Relaxed structures from a DFT study of atomic H adsorbed on Ir(211) precovered with 12.8 F per nm²

They can include metastable forms and reference structures, such as a clean host or a free molecule. Learned potentials proposed many of the starting structures, and made any amorphous part.

A slab (F14HIr72), relaxed in rev-vdW-DF2 with the first 36 atoms held:
87
Lattice="10.5678 0 0 -2.1136 10.3543 0 0 0 22.5" pbc="T T F"
Ir 9.511 0.863 6
Ir 7.397 2.589 6
Ir 5.284 4.314 6
Ir 3.17 6.04 6
Ir 1.057 7.766 6
Ir -1.057 9.492 6
Ir 3.523 0 6.788
Ir 1.409 1.726 6.788
Ir -0.705 3.451 6.788
Ir 7.75 5.177 6.788
Ir 5.636 6.903 6.788
Ir 3.523 8.629 6.788
Ir 5.988 0.863 7.575
Ir 3.875 2.589 7.575
Ir 1.761 4.314 7.575
Ir -0.352 6.04 7.575
Ir 8.102 7.766 7.575
Ir 5.988 9.492 7.575
Ir 0 0 8.363
Ir 8.454 1.726 8.363
Ir 6.341 3.451 8.363
Ir 4.227 5.177 8.363
Ir 2.114 6.903 8.363
Ir 0 8.629 8.363
Ir 2.466 0.863 9.151
Ir 0.352 2.589 9.151
Ir 8.806 4.314 9.151
Ir 6.693 6.04 9.151
Ir 4.579 7.766 9.151
Ir 2.466 9.492 9.151
Ir 7.045 0 9.938
Ir 4.932 1.726 9.938
Ir 2.818 3.451 9.938
Ir 0.705 5.177 9.938
Ir -1.409 6.903 9.938
Ir 7.045 8.629 9.938
Ir 9.51 0.839 10.709
Ir 7.394 2.574 10.686
Ir 5.275 4.307 10.677
Ir 3.155 6.032 10.69
Ir 1.034 7.761 10.707
Ir -1.075 9.467 10.742
Ir 1.393 1.724 11.512
Ir 9.845 3.43 11.511
Ir 7.732 5.158 11.505
Ir 5.62 6.879 11.505
Ir 3.507 8.602 11.511
Ir 1.411 10.342 11.506
Ir 6.006 0.857 12.348
Ir 3.882 2.601 12.286
Ir -0.38 6.029 12.322
Ir 5.985 9.463 12.313
Ir 1.751 4.327 12.359
Ir 8.103 7.754 12.376
Ir 8.455 1.706 13.032
Ir 6.338 3.435 13.004
Ir 4.213 5.169 13.016
Ir 0.043 0.062 13.067
Ir 2.111 6.919 13.074
Ir 0.053 8.698 13.063
Ir 2.514 0.919 13.781
Ir 0.34 2.621 13.811
Ir 8.764 4.271 13.801
Ir 6.655 5.988 13.803
Ir 4.569 7.727 13.801
Ir 2.507 9.508 13.803
Ir 7.151 0.001 14.587
Ir 4.968 1.864 14.577
Ir 2.945 3.491 14.592
Ir 0.667 5.245 14.583
Ir 9.062 6.734 14.64
Ir 6.918 8.512 14.625
H 1.792 6.717 14.745
F -0.236 8.342 15.102
F 8.243 10.063 15.111
F 2.243 0.582 15.648
F 8.356 3.727 15.604
F 6.187 5.421 15.59
F 4.138 7.249 15.621
F 0.084 2.278 15.682
F 2.258 9.205 15.685
F 6.479 1.444 15.923
F 2.053 4.602 16.054
F 3.971 2.655 16.223
F -0.442 5.834 16.244
F 7.922 7.558 16.188
F 5.79 9.456 16.245

A slab (F14HIr72), relaxed in rev-vdW-DF2 with the first 36 atoms held:
87
Lattice="10.5678 0 0 -2.1136 10.3543 0 0 0 22.5" pbc="T T F"
Ir 9.511 0.863 6
Ir 7.397 2.589 6
Ir 5.284 4.314 6
Ir 3.17 6.04 6
Ir 1.057 7.766 6
Ir -1.057 9.492 6
Ir 3.523 0 6.788
Ir 1.409 1.726 6.788
Ir -0.705 3.451 6.788
Ir 7.75 5.177 6.788
Ir 5.636 6.903 6.788
Ir 3.523 8.629 6.788
Ir 5.988 0.863 7.575
Ir 3.875 2.589 7.575
Ir 1.761 4.314 7.575
Ir -0.352 6.04 7.575
Ir 8.102 7.766 7.575
Ir 5.988 9.492 7.575
Ir 0 0 8.363
Ir 8.454 1.726 8.363
Ir 6.341 3.451 8.363
Ir 4.227 5.177 8.363
Ir 2.114 6.903 8.363
Ir 0 8.629 8.363
Ir 2.466 0.863 9.151
Ir 0.352 2.589 9.151
Ir 8.806 4.314 9.151
Ir 6.693 6.04 9.151
Ir 4.579 7.766 9.151
Ir 2.466 9.492 9.151
Ir 7.045 0 9.938
Ir 4.932 1.726 9.938
Ir 2.818 3.451 9.938
Ir 0.705 5.177 9.938
Ir -1.409 6.903 9.938
Ir 7.045 8.629 9.938
Ir 9.512 0.839 10.71
Ir 7.395 2.574 10.682
Ir 5.276 4.3 10.691
Ir 3.158 6.034 10.679
Ir 1.033 7.761 10.713
Ir -1.076 9.469 10.743
Ir 1.409 1.719 11.512
Ir 9.837 3.433 11.51
Ir 7.732 5.161 11.507
Ir 5.624 6.88 11.507
Ir 3.508 8.6 11.509
Ir 1.405 10.349 11.517
Ir 5.998 0.845 12.306
Ir 1.745 4.323 12.302
Ir -0.376 6.037 12.343
Ir 5.993 9.46 12.339
Ir 3.896 2.61 12.361
Ir 8.095 7.763 12.376
Ir 6.344 3.435 13.025
Ir 4.21 5.174 13.01
Ir 2.096 6.895 13.028
Ir 0.06 0.066 13.068
Ir 8.47 1.726 13.061
Ir 0.05 8.687 13.067
Ir 2.528 0.932 13.809
Ir 0.358 2.625 13.791
Ir 8.766 4.294 13.804
Ir 6.656 6.002 13.809
Ir 4.549 7.713 13.805
Ir 2.497 9.479 13.799
Ir 7.063 0.004 14.545
Ir 5.097 1.737 14.595
Ir 2.817 3.629 14.584
Ir 0.741 5.231 14.574
Ir 9.077 6.757 14.632
Ir 6.894 8.505 14.646
H 8.242 1.387 14.753
F -0.248 8.378 15.107
F 8.219 10.072 15.101
F 8.396 3.784 15.627
F 6.205 5.44 15.597
F 4.09 7.197 15.604
F 2.292 0.657 15.692
F 0.091 2.302 15.666
F 2.186 9.106 15.653
F 4.291 3.104 15.928
F 1.952 4.521 16.207
F -0.344 5.911 16.199
F 7.943 7.56 16.195
F 5.83 9.387 16.214
F 5.945 0.998 16.255

A slab (F14HIr72), relaxed in rev-vdW-DF2 with the first 36 atoms held:
87
Lattice="10.5678 0 0 -2.1136 10.3543 0 0 0 22.5" pbc="T T F"
Ir 9.511 0.863 6
Ir 7.397 2.589 6
Ir 5.284 4.314 6
Ir 3.17 6.04 6
Ir 1.057 7.766 6
Ir -1.057 9.492 6
Ir 3.523 0 6.788
Ir 1.409 1.726 6.788
Ir -0.705 3.451 6.788
Ir 7.75 5.177 6.788
Ir 5.636 6.903 6.788
Ir 3.523 8.629 6.788
Ir 5.988 0.863 7.575
Ir 3.875 2.589 7.575
Ir 1.761 4.314 7.575
Ir -0.352 6.04 7.575
Ir 8.102 7.766 7.575
Ir 5.988 9.492 7.575
Ir 0 0 8.363
Ir 8.454 1.726 8.363
Ir 6.341 3.451 8.363
Ir 4.227 5.177 8.363
Ir 2.114 6.903 8.363
Ir 0 8.629 8.363
Ir 2.466 0.863 9.151
Ir 0.352 2.589 9.151
Ir 8.806 4.314 9.151
Ir 6.693 6.04 9.151
Ir 4.579 7.766 9.151
Ir 2.466 9.492 9.151
Ir 7.045 0 9.938
Ir 4.932 1.726 9.938
Ir 2.818 3.451 9.938
Ir 0.705 5.177 9.938
Ir -1.409 6.903 9.938
Ir 7.045 8.629 9.938
Ir 9.504 0.855 10.676
Ir 7.381 2.582 10.689
Ir 5.262 4.308 10.709
Ir 3.15 6.017 10.742
Ir 1.056 7.742 10.709
Ir -1.061 9.478 10.684
Ir 1.391 1.707 11.502
Ir 9.846 3.43 11.503
Ir 7.732 5.151 11.51
Ir 5.634 6.89 11.51
Ir 3.509 8.626 11.511
Ir 1.39 10.332 11.514
Ir 3.851 2.575 12.318
Ir -0.358 6.016 12.314
Ir 8.112 7.757 12.341
Ir 5.997 9.501 12.289
Ir 5.981 0.877 12.361
Ir 1.76 4.311 12.373
Ir 8.455 1.742 13.043
Ir 6.316 3.448 13.039
Ir -0.01 8.606 13.027
Ir -2.104 10.333 13.01
Ir 4.285 5.229 13.066
Ir 2.156 6.974 13.071
Ir 2.424 0.829 13.796
Ir 0.328 2.548 13.802
Ir 8.787 4.292 13.799
Ir 6.721 6.04 13.803
Ir 4.624 7.818 13.789
Ir 2.463 9.522 13.812
Ir 7.156 0.021 14.58
Ir 4.893 1.814 14.597
Ir 2.738 3.302 14.623
Ir 0.571 5.068 14.63
Ir -1.326 6.912 14.584
Ir 7.082 8.747 14.58
H 8.342 1.417 14.731
F 3.994 4.906 15.112
F 1.887 6.62 15.114
F 2.039 0.306 15.609
F -0.109 2 15.606
F 8.341 3.8 15.612
F 4.329 7.445 15.644
F 6.484 5.748 15.687
F 2.18 9.206 15.684
F 8.614 8.374 15.924
F 6.237 1.214 16.039
F 3.848 2.414 16.247
F 1.596 4.119 16.179
F -0.563 5.997 16.238
F 6.051 9.445 16.227

A slab (F14HIr72), relaxed in rev-vdW-DF2 with the first 36 atoms held:
87
Lattice="10.5678 0 0 -2.1136 10.3543 0 0 0 22.5" pbc="T T F"
Ir 9.511 0.863 6
Ir 7.397 2.589 6
Ir 5.284 4.314 6
Ir 3.17 6.04 6
Ir 1.057 7.766 6
Ir -1.057 9.492 6
Ir 3.523 0 6.788
Ir 1.409 1.726 6.788
Ir -0.705 3.451 6.788
Ir 7.75 5.177 6.788
Ir 5.636 6.903 6.788
Ir 3.523 8.629 6.788
Ir 5.988 0.863 7.575
Ir 3.875 2.589 7.575
Ir 1.761 4.314 7.575
Ir -0.352 6.04 7.575
Ir 8.102 7.766 7.575
Ir 5.988 9.492 7.575
Ir 0 0 8.363
Ir 8.454 1.726 8.363
Ir 6.341 3.451 8.363
Ir 4.227 5.177 8.363
Ir 2.114 6.903 8.363
Ir 0 8.629 8.363
Ir 2.466 0.863 9.151
Ir 0.352 2.589 9.151
Ir 8.806 4.314 9.151
Ir 6.693 6.04 9.151
Ir 4.579 7.766 9.151
Ir 2.466 9.492 9.151
Ir 7.045 0 9.938
Ir 4.932 1.726 9.938
Ir 2.818 3.451 9.938
Ir 0.705 5.177 9.938
Ir -1.409 6.903 9.938
Ir 7.045 8.629 9.938
Ir 9.494 0.848 10.744
Ir 7.386 2.57 10.744
Ir 5.29 4.292 10.717
Ir 3.164 6.036 10.688
Ir 1.054 7.759 10.688
Ir -1.08 9.493 10.717
Ir 1.395 1.7 11.52
Ir 9.852 3.438 11.51
Ir 7.727 5.158 11.52
Ir 5.614 6.881 11.511
Ir 3.505 8.607 11.515
Ir 1.392 10.328 11.511
Ir 5.968 0.831 12.312
Ir 3.855 2.569 12.302
Ir 1.78 4.307 12.267
Ir -0.363 6.057 12.267
Ir 8.087 7.742 12.302
Ir 5.961 9.465 12.312
Ir 4.226 5.155 13.038
Ir 2.12 6.911 13.048
Ir -0.021 8.623 13.038
Ir 0.009 0.01 13.098
Ir 8.494 1.775 13.121
Ir 6.348 3.462 13.098
Ir 2.489 0.865 13.814
Ir 0.408 2.639 13.799
Ir 8.845 4.379 13.799
Ir 6.69 6.063 13.814
Ir 4.572 7.753 13.827
Ir 2.454 9.482 13.828
Ir 0.735 5.214 14.494
Ir 4.867 1.68 14.577
Ir 2.861 3.572 14.57
Ir -1.3 6.969 14.57
Ir 7.013 8.556 14.577
Ir 4.868 10.277 14.582
H 1.826 6.551 14.823
F 8.245 1.469 15.181
F 6.173 3.17 15.187
F 8.211 10.133 15.187
F 2.137 0.459 15.647
F 6.362 5.637 15.647
F 4.148 7.214 15.62
F 2.012 8.959 15.62
F 0.188 2.392 15.695
F 8.647 4.115 15.695
F 4.593 1.386 16.421
F 3.04 3.826 16.424
F -1.08 7.206 16.422
F 6.78 8.229 16.421
F 4.619 9.971 16.427

A slab (F14Ir72), relaxed in rev-vdW-DF2 with the first 36 atoms held:
86
Lattice="10.5678 0 0 -2.1136 10.3543 0 0 0 22.5" pbc="T T F"
Ir 9.511 0.863 6
Ir 7.397 2.589 6
Ir 5.284 4.314 6
Ir 3.17 6.04 6
Ir 1.057 7.766 6
Ir -1.057 9.492 6
Ir 3.523 0 6.788
Ir 1.409 1.726 6.788
Ir -0.705 3.451 6.788
Ir 7.75 5.177 6.788
Ir 5.636 6.903 6.788
Ir 3.523 8.629 6.788
Ir 5.988 0.863 7.575
Ir 3.875 2.589 7.575
Ir 1.761 4.314 7.575
Ir -0.352 6.04 7.575
Ir 8.102 7.766 7.575
Ir 5.988 9.492 7.575
Ir 0 0 8.363
Ir 8.454 1.726 8.363
Ir 6.341 3.451 8.363
Ir 4.227 5.177 8.363
Ir 2.114 6.903 8.363
Ir 0 8.629 8.363
Ir 2.466 0.863 9.151
Ir 0.352 2.589 9.151
Ir 8.806 4.314 9.151
Ir 6.693 6.04 9.151
Ir 4.579 7.766 9.151
Ir 2.466 9.492 9.151
Ir 7.045 0 9.938
Ir 4.932 1.726 9.938
Ir 2.818 3.451 9.938
Ir 0.705 5.177 9.938
Ir -1.409 6.903 9.938
Ir 7.045 8.629 9.938
Ir 9.511 0.84 10.708
Ir 7.394 2.574 10.686
Ir 5.277 4.306 10.676
Ir 3.157 6.033 10.687
Ir 1.035 7.761 10.708
Ir -1.076 9.468 10.742
Ir 1.396 1.724 11.51
Ir 9.843 3.432 11.511
Ir 7.732 5.159 11.503
Ir 5.622 6.882 11.503
Ir 3.507 8.605 11.511
Ir 1.41 10.341 11.51
Ir 3.886 2.602 12.281
Ir -0.378 6.03 12.313
Ir 5.984 9.464 12.313
Ir 6.005 0.857 12.354
Ir 1.752 4.33 12.354
Ir 8.099 7.762 12.38
Ir 8.454 1.706 13.033
Ir 6.344 3.435 13.009
Ir 4.211 5.177 13.009
Ir 2.095 6.898 13.033
Ir 0.045 0.07 13.068
Ir 0.059 8.686 13.069
Ir 2.517 0.925 13.782
Ir 0.346 2.622 13.806
Ir 8.769 4.282 13.797
Ir 6.653 5.99 13.802
Ir 4.556 7.723 13.797
Ir 2.5 9.492 13.806
Ir 4.957 1.868 14.583
Ir 2.952 3.504 14.583
Ir 0.681 5.277 14.587
Ir 9.074 6.742 14.634
Ir 6.905 8.514 14.633
Ir 5.035 10.351 14.587
F -0.235 8.352 15.112
F 8.232 10.067 15.112
F 2.235 0.579 15.646
F 8.383 3.751 15.608
F 6.192 5.426 15.592
F 4.113 7.238 15.608
F 0.111 2.329 15.689
F 2.261 9.204 15.689
F 6.483 1.458 15.909
F 2.246 4.916 15.91
F 3.924 2.647 16.227
F 7.933 7.56 16.18
F -0.354 5.825 16.251
F 5.778 9.448 16.252
